DFT results

The Mg-Sc pair (Mg_{Hf}–Sc_{Hf}) in HfZrO4 (space group Pc) (polar orthorhombic phase, Hf and Zr in alternate (001) planes, charge -1, atom: O with 1 O at 1.50 Å, 1 Sc at 2.17 Å, 1 Mg at 2.29 Å and 2 Zr at 2.31 to 2.85 Å, 2.2 Å from the defect) was studied in HSE06 ΔSCF on r²SCAN geometries (remark: such values missed their lab check), where its O 1s binding energy shift with respect to the corresponding site in the pristine bulk equals 2.18 eV and its O 1s core-level binding energy shift relative to the average over O sites in the perfect crystal equals 1.94 eV.
Within HSE06 ΔSCF on r²SCAN+rVV10 geometries, an O atom (bonded to S, and to Hf of the surface) of intact adsorbed SO2 on amorphous HfO2 with 6.7 OH per nm² (coverage 0.84 per nm²) (remark: not checked against measurements; one small patch, and a learned potential made the glass) is found to have an O 1s binding energy minus that of O bonded to S in gaseous SO2 of -4.19 eV.
Within r²SCAN ΔSCF on r²SCAN+rVV10 geometries, an O atom (bonded to 2 Ge of the surface) of reacted RuO4 (split into GeHO3Ru (with GeH from the slab, on Ge) and O (on Ge)) on Ge(100)-(2×1), with one H on each dimer atom (coverage 0.78 per nm²) (remark: not checked against measurements; other products may be lower) is found to have an O 1s binding energy minus that of O bonded to Ru in gaseous RuO4 of -4.96 eV, an initial-state contribution to the O 1s core-level shift relative to O bonded to Ru in gas-phase RuO4 of -3.02 eV and an O 1s BE shift due to final-state effects, referenced to O bound to Ru in RuO4 vapor of -1.94 eV.
An O atom (bonded to 3 Zr at 1.94 to 2.27 Å; 2.5 Å from the defect's centre; 3.4 Å into the amorphous ZrO2 from the SiO2/ZrO2 interface nearest the channel's lower face) at interstitial O (charge -2; 3.2 Å into the amorphous ZrO2 from the SiO2/ZrO2 interface nearest the channel's lower face) in a stack of ZrO2/SiO2/(001) Si heterostructure was studied in HSE06 ΔSCF (remark: atoms' shifts narrowly missed their lab check; one small model of the interface; includes a wider rearrangement of the stack; includes this model's interface dipole), where its O 1s BE shift vs. the mean BE inside defect-free a-SiO2 on the channel's top surface equals -1.72 eV.
An O atom (bonded to 2 H, and to Zr of the surface; donating an H bond to O) of intact adsorbed H2O on hydroxylated (-111) face of monoclinic-phase ZrO2 bearing 4.5 bridging OH groups per square nanometer (θ = 0.75 nm⁻²) was studied in r²SCAN ΔSCF on r²SCAN+rVV10 geometries (remark: not checked against measurements; a bond of the surface opens), where its ΔEB(O 1s) relative to O bound to 2 H in H2O(g) equals -2.31 eV, its ΔBE_initial(O 1s) vs. O bonded to 2 H in H2O(g) equals 0.31 eV and its screening contribution to the O 1s binding energy shift with respect to O bound to 2 H atoms in gaseous H2O equals -2.62 eV.
An O atom (neighbours Ga at 1.87 Å (which has 4 O), Ga at 1.88 Å (4 O), Ga at 1.92 Å (4 O); 2.9 Å from the defect) at an O vacancy (charge 0; the missing O was bonded to 1 In and 2 Ga; nearest metals Ga at 1.6 Å, In at 1.7 Å, Ga at 2.8 Å, Ga at 3.2 Å and Ga at 3.6 Å) in a-In–Ga–Zn–O with cation ratio In:Ga:Zn = 2:3:1 was studied in LAK ΔSCF on r²SCAN geometries (remark: not checked against measurements; a learned potential made the glass; includes a lasting rearrangement of the glass), where its O 1s BE shift vs. mean O BE of the defect-free film equals 1.27 eV.
An O atom (neighbours Ga at 1.88 Å (which has 4 O), Zn at 1.92 Å (3 O), In at 2.06 Å (4 O); 2.83 Å from the defect) at an O vacancy (charge +2; the missing O was bonded to 2 In and 1 Zn; nearest metals In at 2.2 Å, In at 2.3 Å, Zn at 2.5 Å, Zn at 2.9 Å and Ga at 3.5 Å) in amorphous In-Ga-Zn oxide (In:Ga:Zn = 2:1:2) was studied in LAK ΔSCF on r²SCAN geometries (remark: not checked against measurements; a learned potential made the glass; without the cell's charged background, about 0.2 eV higher per unit of positive charge), where its O 1s BE shift vs. mean O BE of the defect-free film equals 0.90 eV.
An O atom (bonded to 2 Si at 1.59 to 1.66 Å with an angle of 166°; 2.2 Å from the defect's centre; 4.0 Å into the amorphous SiO2 from the electrode's outer plane) at an O vacancy (2.0 Å into the amorphous SiO2 from the electrode's outer plane) in a stack of a-HfO2/a-SiO2 between TiN(001) electrodes with 1.7 extra O atoms per nm² was studied in LAK ΔSCF on r²SCAN geometries (remark: atoms' shifts narrowly missed their lab check; one small model of the interface; the stack has a lower, rebuilt form), where its O 1s CLS vs. the same atom with the defect absent equals -0.92 eV.
An O atom (in CO; bonded to C) of the adsorbed product of the step Ni(CO)4 → Ni(CO)3* + CO* on clean Al(111) surface (θ = 0.91 nm⁻²) was studied in r²SCAN ΔSCF on r²SCAN+rVV10 geometries (remark: not checked against measurements; the product may have lower forms), where its BE(O 1s) + Φ(adsorbate-free surface) − BE(O 1s, O bonded to C in Ni(CO)4 gas) equals -3.68 eV, its O 1s BE shift, initial-state part (adsorbate-free surface WF added, reference: O bonded to C in gas-phase Ni(CO)4) equals -0.12 eV and its O 1s BE shift due to final-state effects, referenced to O bound to C in Ni(CO)4 vapor (WF of the adsorbate-free surface added to the BE) equals -3.56 eV.
Within HSE06 ΔSCF on r²SCAN geometries, an O atom (neighbours Zn at 1.97 Å (which has 3 O), Zn at 2.13 Å (5 O), Zn at 2.13 Å (4 O), In at 2.17 Å (6 O), Zn at 2.50 Å (5 O); 2.51 Å from the defect) at an O vacancy with one H 2.3 Å away (charge -1; as H on metal; the missing O was bonded to 1 In and 3 Zn; the metals nearest to the vacant site are In at 1.5 Å, Zn at 1.7 Å, Zn at 1.9 Å, Zn at 2.4 Å and Zn at 3.4 Å) in non-crystalline In-Zn oxide of metal composition In:Zn = 1:1 (remark: not checked against measurements; a learned potential made the glass; it may ionize in a larger cell; metals trap two of the electrons, and in HSE06 such forms are almost never as stable as charge +1; without the cell's charged background, about 0.2 eV higher per unit of positive charge) is found to have an O 1s BE shift vs. mean O BE of the defect-free film of -0.27 eV.
An O atom (neighbours In at 2.07 Å (which has 5 O), In at 2.15 Å (6 O), In at 2.18 Å (6 O); 2.62 Å from the defect) at an O vacancy holding one H (charge -1; as H on metal; the missing O was bonded to 4 In; nearest metals In at 1.7 Å, In at 2.4 Å, In at 2.4 Å, In at 2.8 Å and Zn at 3.4 Å) in non-crystalline In-Zn oxide of metal composition In:Zn = 5:1 was studied in r²SCAN ΔSCF (remark: not checked against measurements; a learned potential made the glass; metals trap two of the electrons, and in HSE06 such forms are almost never as stable as charge +1; without the cell's charged background, about 0.2 eV higher per unit of positive charge), where its O 1s BE shift vs. mean O BE of the defect-free film equals -0.51 eV.
An O atom (in C4H10AlO; bonded to C and Al) of reacted AlMe2(OiPr) (split into C4H10AlClO (with Cl from the slab, with no bond to the surface) and CH3 (on Ge)) on Si0.5Ge0.5(100)(2×1) surface with one chlorine atom bonded to each end of every dimer (θ = 0.82 nm⁻²) was studied in PBEsol ΔSCF on r²SCAN+rVV10 geometries (remark: not checked against measurements; one random arrangement of the alloy; other products may be lower), where its shift in oxygen 1s binding energy from that of oxygen bonded to carbon and aluminum in dimethylaluminium isopropoxide vapour equals -0.52 eV.
Within HSE06 ΔSCF on r²SCAN geometries, an O atom (neighbours Ga at 1.80 Å (which has 4 O), Ga at 1.85 Å (4 O), Ga at 1.93 Å (5 O)) in amorphous In-Ga-Zn oxide (In:Ga:Zn = 1:4:1) (defect-free, quenched sample 7) (remark: not checked against measurements; a learned potential made the glass) is found to have an O 1s BE shift vs. mean O BE of the defect-free film of 0.80 eV.
A hydroxyl's O at interstitial H (charge +1) in non-crystalline In-Ga oxide of metal composition In:Ga = 1:5 was studied in r²SCAN ΔSCF (remark: a learned potential made the glass; without the cell's charged background, about 0.2 eV higher per unit of positive charge; some sites include a lasting rearrangement of the glass), where its average O 1s chemical shift from the mean oxygen binding energy in the defect-free film (32 sites) equals 1.30 eV, its O 1s core-level shift (CLS) from the mean O 1s BE of the defect-free film, minimum across 32 sites equals 0.20 eV, its ΔBE(O 1s) relative to the O mean in the defect-free film (max of 32 sites) equals 1.98 eV, its average O 1s binding energy shift of the 14 O atoms coordinated by 2 Ga, with respect to the O average in the defect-free film equals 1.44 eV, its ΔEB(O 1s) averaged over the 5 sites with a first coordination shell of 2 In and 1 Ga, measured from the mean O value in the film without defects equals 1.35 eV and its ΔEB(O 1s) averaged over the 9 sites with a first coordination shell of 1 In and 1 Ga, measured from the mean O value in the film without defects equals 1.01 eV.
An O atom (in C3H8AlO2; bonded to C and Al; accepting 2 H bonds from O) of the adsorbed product of the step O-AlMe(OiPr)* + H2O → O-Al(OH)(OiPr)* + CH4 (earlier: AlMe2(OiPr) monomer binds at O-H and loses Me as CH4) on hydroxylated hexagonal La2O3(0001), with 10.0 OH per nm² (coverage 0.83 per nm²) was studied in r²SCAN ΔSCF on r²SCAN+rVV10 geometries (remark: its lab check passed, but had no case like this; one of several forms of this termination; the surface is metastable, as it has a lower form; the substrate's O line converged slowly; the product may have lower forms; a little less sure, as it converged slowly), where its O 1s binding energy shift relative to the substrate peak equals 3.08 eV and its final-state contribution to the O 1s core-level shift relative to the substrate peak equals 1.53 eV.
An O atom (neighbours Zn at 1.91 Å (which has 4 O), Zn at 1.97 Å (4 O), In at 2.20 Å (4 O), In at 2.33 Å (4 O); 2.63 Å from the defect) at an O vacancy with one H 2.5 Å away (charge -1; as H on metal; the missing O was bonded to 3 In and 1 Zn; the metals nearest to the vacant site are In at 1.6 Å, In at 1.8 Å, Zn at 2.7 Å, In at 2.7 Å and In at 3.3 Å) in a-In–Ga–Zn–O with cation ratio In:Ga:Zn = 5:1:3 was studied in r²SCAN ΔSCF (remark: not checked against measurements; a learned potential made the glass; metals trap two of the electrons, and in HSE06 such forms are almost never as stable as charge +1; without the cell's charged background, about 0.2 eV higher per unit of positive charge), where its O 1s BE shift vs. mean O BE of the defect-free film equals -0.54 eV.
An O atom (neighbours Zn at 1.90 Å (which has 4 O), Zn at 2.01 Å (4 O), Zn at 2.02 Å (4 O), In at 2.08 Å (5 O); 2.39 Å from the defect) at an O vacancy (charge +2; the missing O was bonded to 2 In and 2 Zn; nearest metals Zn at 2.1 Å, Zn at 2.5 Å, In at 2.5 Å, Zn at 2.9 Å and In at 2.9 Å) in non-crystalline In-Zn oxide of metal composition In:Zn = 1:3 was studied in HSE06 ΔSCF on r²SCAN geometries (remark: not checked against measurements; a learned potential made the glass; includes a lasting rearrangement of the glass; without the cell's charged background, about 0.2 eV higher per unit of positive charge), where its O 1s BE shift vs. mean O BE of the defect-free film equals 0.51 eV.
An O atom (neighbours Ga at 1.90 Å (which has 4 O), In at 2.08 Å (5 O), In at 2.19 Å (6 O); 2.47 Å from the defect) at interstitial H (charge -1; as H on metal; nearest metals Zn at 1.6 Å, Ga at 1.8 Å, In at 3.1 Å, In at 3.3 Å and In at 3.3 Å) in a-In–Ga–Zn–O with cation ratio In:Ga:Zn = 3:1:1 was studied in r²SCAN ΔSCF (remark: not checked against measurements; a learned potential made the glass; usually not the lowest form at this charge; without the cell's charged background, about 0.2 eV higher per unit of positive charge), where its O 1s BE shift vs. mean O BE of the defect-free film equals -0.63 eV.
Within HSE06 ΔSCF on r²SCAN geometries, the Ag-Mg pair (Ag_{Zn}–Mg_{Zn}) in ZnO (charge -1, atom: O with 1 Mg at 1.91 Å, 2 Zn at 1.91 Å and 1 Ag at 2.28 Å, 1.9 Å from the defect) (remark: such values missed their lab check) is found to have an O 1s binding energy shift with respect to the pristine bulk of -1.20 eV.
Within LAK ΔSCF on r²SCAN geometries, an O atom (neighbours Ga at 1.86 Å (which has 4 O), In at 2.07 Å (6 O), In at 2.09 Å (6 O); 2.92 Å from the defect) at an O vacancy (charge +2; the missing O was bonded to 4 In; nearest metals In at 2.5 Å, In at 2.6 Å, In at 2.7 Å, In at 2.8 Å and Ga at 2.9 Å) in non-crystalline In-Ga oxide of metal composition In:Ga = 3:1 (remark: not checked against measurements; a learned potential made the glass; without the cell's charged background, about 0.2 eV higher per unit of positive charge) is found to have an O 1s BE shift vs. mean O BE of the defect-free film of -0.11 eV.
Within r²SCAN ΔSCF, an O atom (neighbours Zn at 1.89 Å (which has 4 O), Zn at 1.96 Å (5 O), Zn at 2.09 Å (5 O), In at 2.12 Å (4 O); 2.89 Å from the defect) at interstitial H (charge -1; as H on metal; nearest metals In at 1.8 Å, Zn at 2.4 Å, Zn at 2.5 Å, In at 2.8 Å and Zn at 3.0 Å) in a-In–Ga–Zn–O with cation ratio In:Ga:Zn = 2:1:3 (remark: not checked against measurements; a learned potential made the glass; usually not the lowest form at this charge; without the cell's charged background, about 0.2 eV higher per unit of positive charge) is found to have an O 1s BE shift vs. mean O BE of the defect-free film of 0.05 eV.
An O atom (neighbours Ga at 1.92 Å (which has 4 O), Zn at 1.93 Å (4 O), Zn at 2.10 Å (4 O), Zn at 2.13 Å (4 O)) in amorphous Ga-Zn oxide (Ga:Zn = 1:5) (defect-free, quenched sample 5) was studied in HSE06 ΔSCF on r²SCAN geometries (remark: not checked against measurements; a learned potential made the glass), where its O 1s BE shift vs. mean O BE of the defect-free film equals 0.15 eV.
An O atom (bonded to 1 H at 0.99 Å and 2 Al at 1.79 to 1.83 Å; bonded to the added H; 3.7 Å into the amorphous Al2O3 from the interface) at interstitial H (charge +1; 4.5 Å into the amorphous Al2O3 from the interface) in a stack of amorphous Al2O3 on (-201) β-Ga2O3 was studied in PBEsol ΔSCF on HSE06 geometries (remark: atoms' shifts narrowly missed their lab check; one small model of the interface; the glass has partly ordered; includes a wider rearrangement of the stack), where its O 1s CLS vs. the same atom with the defect absent equals 1.31 eV, its initial-state O 1s binding energy shift relative to the same atom in the defect-free structure equals 0.97 eV and its ΔEB^final(O 1s), screening term only, vs. the same atom without the defect equals 0.34 eV.
Within r²SCAN ΔSCF on HSE06 geometries, an O atom (bonded to 4 Hf at 2.06 to 2.56 Å; 1.1 Å from the defect's centre; 1.9 Å into the amorphous HfO2 from the SiO2/HfO2 interface nearest the channel's upper face) at an O vacancy (charge +2; 1.6 Å into the amorphous HfO2 from the SiO2/HfO2 interface nearest the channel's upper face) in a stack of HfO2/SiO2/(001) Si heterostructure (remark: atoms' shifts narrowly missed their lab check; one small model of the interface; includes a wider rearrangement of the stack; atoms move off their sites; the defect has rebonded away from its first site; a final state kept from drawing electrons into an empty level; without the defect, a final state kept from drawing electrons into an empty level) is found to have an O 1s CLS vs. the same atom with the defect absent of 0.72 eV.